Calculated properties

slab of Si₀.₅Ge₀.₅(100)-(2×1) with one Cl at each end of every surface dimer, one impact of a neutral 25 eV Ar atom, at normal incidence onto a 0 K slab, aimed 0.1 Å from the highest Si, flight line 0.64 Å from Cl (height 1.9 Å above the top) and 0.10 Å from Si (at the top); r2SCAN molecular dynamics (remark: not checked against measurements; one trajectory, not a mean); kinetic energy of the reflected Ar: 0.32 eV; share of its energy that the reflected Ar keeps: 1.3 %; exit angle of the reflected Ar (from the normal): 15 degrees; scattering angle of the reflected Ar (from its incident direction): 165 degrees; kinetic energy of the GeCl2 ejected from the front: 1.09 eV; exit angle of the GeCl2 ejected from the front (from the normal): 14 degrees
rearranged form of amorphous SiO2 with F, one impact of a neutral 25 eV Ar atom, incident along the normal, aimed at a point 0.1 Å from the highest Si atom, on a line that passes 0.89 Å from F 0.8 Å above the top and 0.10 Å from Si 0.4 Å below the top, slab at 0 K; r2SCAN molecular dynamics (remark: not checked against measurements; one trajectory, not a mean; a learned potential made the glass); kinetic energy of the reflected Ar: 2.89 eV; share of its energy that the reflected Ar keeps: 11.6 %; exit angle of the reflected Ar (from the normal): 59 degrees; scattering angle of the reflected Ar (from its incident direction): 121 degrees
hydroxylated monoclinic HfO2(-111), with 2.3 terminal OH and 2.3 bridging OH per nm², one impact of a neutral 25 eV Ar atom, incident along the normal, aimed at a point 0.1 Å from the highest Hf atom, on a line that passes 1.78 Å from O 0.7 Å below the top and 0.10 Å from Hf 1.7 Å below the top, slab at 0 K; r2SCAN molecular dynamics (remark: not checked against measurements; the total energy wasn't well conserved; one trajectory, not a mean); kinetic energy of the reflected Ar: 10.84 eV; share of its energy that the reflected Ar keeps: 43.4 %
amorphous Al₂O₃ bearing F, in a rearranged configuration, one impact of a neutral 15 eV Ar atom, normal incidence, aimed 0.1 Å from the highest atom (F), path passing 0.07 Å from F 1.3 Å above the top and 0.98 Å from Al at the top, slab at 0 K; r2SCAN molecular dynamics (remark: not checked against measurements; the total energy wasn't well conserved; one trajectory, not a mean; a learned potential made the glass); kinetic energy of the reflected Ar: 0.31 eV; share of its energy that the reflected Ar keeps: 2.0 %